Crystal & Symmetry & Case & Theory & Result & experiment \\
\hline
ScNbGa2Sb2 & Amm2, no. 38 & biaxial ε∥ = +1.6%, (001) plane & PET-MAD-S 1.6 (machine-learned potential) & volume 20.3 Å³ per atom & - \\
HfTiSi2O8 & I-4m2, no. 119 & biaxial ε∥ = -1.2%, (001) plane & HSEsol & calculated band gap 4.13 eV & - \\
wurtzite AlAs & P63mc, no. 186 & - & DFT (PBE) & lowest optical phonon at the zone centre (negative if imaginary) 70.62 cm⁻¹; mean electronic relative permittivity 9.501; long-wavelength refractive index (mean over directions) 3.082 & AlAs (F-43m): electronic permittivity 8.16 (300 K), refractive index 2.98 (at 870 nm) \\
LiNa3O2 & R-3m & - & DFT (PBEsol) & lowest optical phonon at the zone centre (negative if imaginary) -82.29 cm⁻¹ & - \\